First-principles data

formula  space group  system  theory  remark  result
ZrTiCl8  P2  +1% biaxial strain in the (001) plane  r2SCAN+D3(BJ)  -  strain energy per atom 0.252 meV atom⁻¹; mean in-plane stress σ_∥ (positive = tensile) 0.400 GPa
Ni4BiB3O10  Cm, No. 8  -  PBE+U  -  magnetization M 0.00 μ_B/atom
NiPd  P4/mmm  P4/mmm order with 22% unlike pairs  DFT-PBEsol  -  unit-cell parameter a 2.654 Å; c-axis length 10.69 Å; mass density 10.93 g/cm^3; mean nearest-neighbour distance 2.513 Å
WZrS3Se  P3m1, No. 156  +2.4% biaxial strain in the (0001) plane  r2SCAN+rVV10  doubtful  N(E) within ~0.2 eV of E_F 0.221 states/eV per atom
Pb3SnTi2O9  Cm, No. 8  -  LAK  doubtful: it includes the strain energy of another functional's geometry  formation energy per atom -2.32 eV per atom
Hf2Zr3MoN6  Cm  -  DFT-PBEsol  -  N(E) within ~0.4 eV of E_F 0.361 states/eV per atom
IrMoO5  Amm2  -2.4% biaxial strain in the (001) plane  DFT-PBEsol  -  V/N 12.4 Å3/atom
K3Sb2Cl9  P321, No. 150  -  mBJ  -  calculated bandgap 2.98 eV